Calculated properties

compound & space group & case & functional & remark & result \\
\hline
α-SnO & P4/nmm & Y on Sn's site next to Y on Sn's site, charge +2, atom: Y with 5 O at 2.12 to 2.25 Å, part of the defect & r2SCAN ΔSCF & such values missed their lab check, which had only other elements; less sure, as charge may have moved towards the hole & Y 3d XPS chemical shift vs. Y on the Sn site (q = +1) -0.55 eV; final-state contribution to the Y 3d core-level shift relative to Y on the Sn site in charge state +1 0.42 eV \\
HfO$_4$Zr & Pc & H–Y complex (H$_{\mathrm{i}}$–Y$_{\mathrm{Zr}}$), polar orthorhombic phase, Hf and Zr in alternate (001) planes, charge -2, atom: Y with 7 O at 2.22 to 2.44 Å and 1 H at 2.39 Å, part of the defect & PBEsol ΔSCF on r2SCAN geometries & such values missed their lab check, which had only other elements & Y 3d XPS chemical shift vs. Y on the Hf site (q = -1) 0.11 eV \\
monoclinic O$_2$Zr & P2$_1$/c & Y–Al complex (YZr–AlZr), charge -2, atom: Y with 7 O at 2.17 to 2.43 Å, part of the defect & PBEsol ΔSCF on r2SCAN geometries & such values missed their lab check, which had only other elements & Y 3d XPS chemical shift vs. Y on the Zr site (q = -1) 0.08 eV \\
α-quartz GeO2 & P3121 & Si on Ge's site next to Y on Ge's site, charge -1, atom: Y with 4 O at 2.10 to 2.12 Å, part of the defect & HSE06 ΔSCF on r2SCAN geometries & such values missed their lab check, which had only other elements & Y 3d XPS chemical shift vs. Y on the Ge site (q = -1) 0.02 eV \\